1. Mn₈Ge (I4/mmm), (001)-plane biaxial strain: +1.6%: DFT-LDA density of states within about 0.2 eV of the Fermi level 1.235 states/eV per atom
2. WAl₂ (P6₄22), external pressure of 4 GPa: GGA-PBEsol density of states within about 0.2 eV of the Fermi level 0.721 states/eV per atom